Calculated properties

According to LDA, Ru11Rh3 (P3m1) has a density of states within about 0.4 eV of the Fermi level of 0.952 states/eV per atom.
At the LDA level, Ge substituting for Sn in L12 Ni3Sn (Pm-3m) (1 in 8) shows a density of states within about 0.4 eV of the Fermi level of 0.874 states/eV per atom.
At the SCAN+rVV10 level, substitutional Br on the S site (Br(S)) (3-fold site) in lacunar spinel Ti₄GaS₈ (with 12.5% bromine) shows a density of states within about 0.4 eV of the Fermi level of 0.663 states/eV per atom.
According to PBEsol, orthorhombic Zr₂FeZn (Cmmm) has a density of states within about 0.4 eV of the Fermi level of 0.739 states/eV per atom, a spin polarisation near the Fermi level of 15.02 % and a largest spin moment on one atom of 0.806 μB.
According to r2SCAN+D3(BJ), substitutional W on the Ti site (W(Ti)) (site 1 of 3) in trigonal NbTi₅C₆ (P3̄m1) (1 of 20 replaced) has a density of states within about 0.4 eV of the Fermi level of 0.239 states/eV per atom.
At the r2SCAN level, a neutral Te interstitial in Y8Ge5Te (I-4) (28-atom cell) shows a density of states within about 0.4 eV of the Fermi level of 0.592 states/eV per atom.
According to HSE06, hexagonal Ti₅In₃ (P6₃/mcm) has a density of states within about 0.4 eV of the Fermi level of 0.739 states/eV per atom.
At the optB88-vdW level, substitutional Sc on the Zr site (Sc(Zr)) in hexagonal ZrZn₃ (P6₃/mmc) (1 of 6 replaced) shows a density of states within about 0.4 eV of the Fermi level of 0.413 states/eV per atom.
At the HSE06 level, a neutral Ba vacancy (site 2 of 2) in Ba8Sb5Te (I-4) (28-atom cell) shows a density of states within about 0.4 eV of the Fermi level of 0.685 states/eV per atom.
According to LDA, Pt4Bi3SbAs4 (R3) has a density of states within about 0.4 eV of the Fermi level of 0.208 states/eV per atom and an energy of mixing from PtSbAs and PtBiAs in the P213 structure of 5.011 meV/atom.
According to r2SCAN, a neutral Nb vacancy (V(Nb)) (site 1 of 2) in hexagonal ZrNb₃N₄ (P6̄m2) (supercell size: 32 atoms) has a density of states within about 0.4 eV of the Fermi level of 0.293 states/eV per atom.
At the PBEsol level, Sc2HfIr9 (P4/mmm) shows a density of states within about 0.4 eV of the Fermi level of 0.882 states/eV per atom.
At the HISS level, hexagonal Laves phase MgIr₂ shows a density of states within about 0.4 eV of the Fermi level of 0.516 states/eV per atom.
At the r2SCAN+SOC level, substitutional B on the C site (B(C)) (next to 1 Mo and 1 W) in monoclinic La₂WMoC₃ (Cm) (with 6.67% boron) shows a density of states within about 0.4 eV of the Fermi level of 0.470 states/eV per atom.
At the r2SCAN+D3(BJ)-ATM level, substitutional N on the O site (N(O)) (next to 1 Nb and 2 V) in tetragonal VNbO₄ (I4̄m2) (1 of 20 replaced) (remark: doubtful: the average over energy may be far from the value at the Fermi level itself, and can even change the other way) shows a density of states within about 0.4 eV of the Fermi level of 0.247 states/eV per atom.
According to PBEsol, a neutral Sr vacancy (V(Sr)) in rhombohedral SrInB₂O₆ (R3̄) (supercell size: 40 atoms) (remark: doubtful: the average over energy may be far from the value at the Fermi level itself, and can even change the other way) has a density of states within about 0.4 eV of the Fermi level of 0.578 states/eV per atom.